## cubic IrAl (space group Pm-3m), molybdenum diffusing by the vacancy mechanism, on the Al sublattice, in a pair with one Al vacancy
r2SCAN meta-GGA results
remark: not checked against measurements; the ideal crystal is unstable in this method; activation energies built on it missed their lab check
barrier to long-range 3D migration: 3.68 eV
highest saddle-point energy for solute jumps, relative to the most stable solute–vacancy pair: 3.68 eV

## MgO (space group Fm-3m), S migration by the vacancy mechanism, path: the lowest for long-range travel, on O's site, paired with a vacancy of O, charge +2
DFT (PBEsol) results
remark: not checked against measurements
migration barrier: 2.32 eV
migration volume ΔV_m = ∂E_m/∂P: 6.5 Å^3
dE_m/dε for in-plane biaxial strain, (001) plane (ε > 0 in tension, min. over orientations): -100 meV/%
maximum ∂E_m/∂ε_biax over orientations, (001) plane, tensile strain positive: -81 meV/%
min. dE_m/dε over orientations (uniaxial stress ∥ [110], tensile ε > 0): -139 meV/%
maximum strain derivative of the migration barrier over orientations, uniaxial stress along [110] (tensile strain positive): 45 meV/%

## cubic W (space group Im-3m), antimony diffusing by the vacancy mechanism, on the W sublattice, in a pair with one W vacancy
RPBE on r²SCAN geometries results
remark: not checked against measurements
barrier to long-range 3D migration: 2.29 eV
highest saddle-point energy for solute jumps, relative to the most stable solute–vacancy pair: 0.39 eV
solute–vacancy binding enthalpy at 0 K (positive when the pair is bound): 0.98 eV

## cubic ZrN (space group Fm-3m), Cr_{i} diffusion
RPBE on r²SCAN geometries results
remark: not checked against measurements
barrier to long-range 3D migration: 0.58 eV
formation energy of the highest transition state for Cr migration, referenced to bulk Cr: 7.82 eV

## cubic RhAl (space group Pm-3m), lithium diffusing by the vacancy mechanism, on the Rh sublattice, in a pair with one Rh vacancy
r2SCAN meta-GGA results
remark: not checked against measurements; an upper bound; activation energies built on it missed their lab check
barrier to long-range 3D migration: 3.57 eV
highest saddle-point energy for solute jumps, relative to the most stable solute–vacancy pair: 1.92 eV

## cubic NbC (space group Fm-3m), sodium diffusing by the vacancy mechanism, on the Nb sublattice, in a pair with one Nb vacancy
PBEsol on r²SCAN geometries results
remark: not checked against measurements; the ideal crystal is unstable in this method; an upper bound; activation energies built on it missed their lab check
barrier to long-range 3D migration: 4.30 eV
highest saddle-point energy for solute jumps, relative to the most stable solute–vacancy pair: 2.81 eV

## orthorhombic Ni2Si (space group Pnma), germanium diffusing by the vacancy mechanism, Ni-substitutional, in a pair with V_Ni, axes chosen so that c > a > b
optB86b-vdW on r²SCAN geometries results
remark: not checked against measurements; activation energies built on it missed their lab check
E_m along [010]: 1.09 eV
upper bound on the barrier to 3D long-range migration, E_m: 1.23 eV
highest saddle-point energy for solute jumps, relative to the most stable solute–vacancy pair: 1.00 eV

## cubic HfN (space group Fm-3m), rhodium diffusing by the vacancy mechanism, on the N sublattice, in a pair with one N vacancy
PBEsol on r²SCAN geometries results
remark: not checked against measurements; activation energies built on it missed their lab check
barrier to long-range 3D migration: 3.35 eV
highest saddle-point energy for solute jumps, relative to the most stable solute–vacancy pair: 2.53 eV

## hexagonal NbB2 (space group P6/mmm), Ni_{i} diffusion
RPBE on r²SCAN geometries results
remark: not checked against measurements
migration barrier within the (001) plane: 2.38 eV
barrier to long-range 3D migration: 2.56 eV
formation energy of the highest transition state for Ni migration, referenced to bulk Ni: 6.92 eV
energy cost of the true interstitial over the most stable form, where it replaces a host atom on its site: 2.19 eV
diffusion barrier between interstitial sites, excluding paths that rest on a host atom's site: 0.19 eV

## migration of H interstitials along the (011) twin boundary in TiSi2 with the C54 structure, axis convention a < b < c (shortest to longest)
DFT (PBEsol) results
remark: not checked against measurements
E_m along [100]: 0.97 eV
E_m along [01-1]: 0.85 eV
migration barrier along the easiest direction, referenced to bulk: 0.41 eV
migration barrier in the easiest direction minus the bulk's, plus the segregation energy: -0.06 eV

## NiSi2 (space group Fm-3m), Re migration by the interstitial mechanism
optB86b-vdW on r²SCAN geometries results
remark: not checked against measurements
barrier to long-range 3D migration: 4.55 eV
formation energy of the highest transition state for Re migration, referenced to bulk Re: 5.46 eV

## tetragonal TiAlN2 (space group I41/amd), beryllium diffusing by the vacancy mechanism, atomically ordered alloy, impurity substituting for nitrogen and paired with a vacant nitrogen site
RPBE on r²SCAN geometries results
remark: not checked against measurements; activation energies built on it missed their lab check
E_m along [010]: 1.96 eV
upper bound on the barrier to 3D long-range migration, E_m: 2.05 eV
highest saddle-point energy for solute jumps, relative to the most stable solute–vacancy pair: 1.23 eV

## tetragonal Ta4N3 (space group I4/mmm), Pt_{i} diffusion, vacancy-ordered rock-salt structure
PBEsol on r²SCAN geometries results
remark: not checked against measurements; a lower path may be missing
migration barrier within the (001) plane: 4.30 eV
upper bound on the barrier to 3D long-range migration, E_m: 4.71 eV
formation energy of the highest transition state for Pt migration, referenced to bulk Pt: 8.85 eV

## hexagonal Ti2AlN (space group P63/mmc), antimony diffusing by the vacancy mechanism, on the Al sublattice, in a pair with one Al vacancy
optB86b-vdW on r²SCAN geometries results
remark: not checked against measurements; activation energies built on it missed their lab check
migration barrier within the (001) plane: 0.77 eV
highest saddle-point energy for solute jumps, relative to the most stable solute–vacancy pair: 0.52 eV

## diffusion of the N self-interstitial along the (10-11) twin boundary in WC-type TaN
RPBE results
remark: not checked against measurements
E_m along [1-210]: 2.24 eV
E_m along [10-1-2]: 2.65 eV
migration barrier along the easiest direction, referenced to bulk: -0.18 eV
migration barrier in the easiest direction minus the bulk's, plus the segregation energy: -3.75 eV

## cubic Mo3Si (space group Pm-3n), Co_{i} diffusion
PBEsol on r²SCAN geometries results
remark: not checked against measurements
barrier to long-range 3D migration: 0.78 eV
formation energy of the highest transition state for Co migration, referenced to bulk Co: 5.21 eV

## HfC (space group Fm-3m), Co migration by the interstitial mechanism
optB86b-vdW on r²SCAN geometries results
remark: not checked against measurements
barrier to long-range 3D migration: 0.76 eV
formation energy of the highest transition state for Co migration, referenced to bulk Co: 6.55 eV

## ZrB2 (space group P6/mmm), Cr migration by the vacancy mechanism, on Zr's site, paired with a vacancy of Zr
r2SCAN meta-GGA results
remark: not checked against measurements; activation energies built on it missed their lab check
migration barrier within the (001) plane: 5.17 eV
upper bound on the barrier to 3D long-range migration, E_m: 8.05 eV
highest saddle-point energy for solute jumps, relative to the most stable solute–vacancy pair: 3.18 eV

## hexagonal MoP (space group P-6m2), Li_{i} diffusion
r2SCAN meta-GGA results
remark: not checked against measurements
E_m along [001]: 2.26 eV
upper bound on the barrier to 3D long-range migration, E_m: 3.32 eV
formation energy of the highest transition state for Li migration, referenced to bulk Li: 4.08 eV

## orthorhombic RhSi (space group Pnma), cobalt diffusing by the vacancy mechanism, Si-substitutional, in a pair with V_Si, axes chosen so that c > a > b
r2SCAN meta-GGA results
remark: not checked against measurements; activation energies built on it missed their lab check
E_m along [010]: 0.63 eV
upper bound on the barrier to 3D long-range migration, E_m: 1.67 eV
highest saddle-point energy for solute jumps, relative to the most stable solute–vacancy pair: 0.27 eV

## Ni2Al3 (space group P-3m1), Be migration by the vacancy mechanism, on Al's site, paired with a vacancy of Al
optB86b-vdW on r²SCAN geometries results
remark: not checked against measurements; an upper bound; activation energies built on it missed their lab check
migration barrier within the (001) plane: 0.91 eV
upper bound on the barrier to 3D long-range migration, E_m: 1.07 eV
highest saddle-point energy for solute jumps, relative to the most stable solute–vacancy pair: 0.90 eV

## Os (space group P63/mmc), Ca migration by the vacancy mechanism, on Os's site, paired with a vacancy of Os
optB86b-vdW on r²SCAN geometries results
remark: not checked against measurements
migration barrier within the (001) plane: 2.94 eV
upper bound on the barrier to 3D long-range migration, E_m: 3.08 eV
highest saddle-point energy for solute jumps, relative to the most stable solute–vacancy pair: 0.63 eV
solute–vacancy binding enthalpy at 0 K (positive when the pair is bound): 0.80 eV

## diffusion of the pair of substitutional S and a vacancy on Si sites along the coincidence interface of tetragonal MoSi2(110) with Ru(0001), 7:19 surface unit cells, twist angle 4.2°, in-plane strain in Ru of 1.6% and 1.3%
RPBE results
remark: the same calculation in r2SCAN missed its lab check; an idealized interface
E_m along [-111]: 2.18 eV
in-plane hopping barrier perpendicular to [-111]: 2.18 eV
migration barrier along the easiest direction, referenced to bulk: 1.14 eV
migration barrier in the easiest direction minus the bulk's, plus the segregation energy: 0.18 eV

## TiN (space group Fm-3m), Ga migration by the vacancy mechanism, on N's site, paired with a vacancy of N
r2SCAN meta-GGA results
remark: not checked against measurements; activation energies built on it missed their lab check
barrier to long-range 3D migration: 3.06 eV
highest saddle-point energy for solute jumps, relative to the most stable solute–vacancy pair: 2.45 eV